Sc2IrNi3 (R-3m), neutral Ni vacancy, 24-atom cell by r²SCAN → mean outward displacement of first-shell atoms from the defect site -0.013 angstrom, largest atomic shift in the host crystal 0.048 angstrom
Zn2TiO4 (P4322), Sn substituting for Zn (6-fold site), 1 in 8 by GGA-PBEsol (remark: doubtful) → energy of substitution 1.91 eV
MnNi5 (Cmmm, No. 65) by MEAM (force field) → average volume per atom 11.2 A^3/atom
HfFeZn4 (F-43m, No. 216), Ta incorporated on the Hf sublattice (TaHf), 1 of 4 replaced by OFR2 (remark: doubtful: the moment doesn't fit the electron count, so bands are partly filled on this k-mesh) → total spin moment ms of the cell 4.698 μB, largest atomic spin magnetic moment 2.139 μB
TeAsCl (P63mc, No. 186), sheet, 1 monolayer by mBEEF → computed minimum vertical band gap 2.334 eV
Pd3TlH (Pm-3m, No. 221), Pb incorporated on the Tl sublattice (PbTl), 1 of 7 replaced by r²SCAN → lattice parameter a 4.099 angstrom, ⟨dNN⟩ (dopant site, 12-fold coordination) 2.900 angstrom, volumetric strain based on volume per atom 0.192 %
PdCuZnAl (P4mm, No. 99) by r²SCAN → average volume per atom 13.4 A^3/atom
W6Ag (R-3, No. 148), (10-10)-oriented surface, 6.9-Å-thick slab by HSE06 → workfunction 4.69 eV
PtNi2Si4 (R-3m), (11-20) surface, 7.3 Å film by r²SCAN (remark: doubtful) → near-Fermi-level density of states (DOS, window half-width ≈ 0.2 eV) 0.389 states/eV per atom
In2GeSTe2 (P3m1, No. 156), (11-20)-oriented surface, 6.2-Å-thick slab by HSE06 (remark: doubtful: it includes the strain energy of another functional's geometry) → surface formation energy 0.13 J/m^2
BaTeI (Immm, No. 71) by r2SCAN+D4+SOC (remark: doubtful) → harmonic mean of the directional hole effective masses 1.579 m_e
Ta6SnPb (F4132, No. 210) by GGA-PBEsol → average volume per atom 18.5 A^3/atom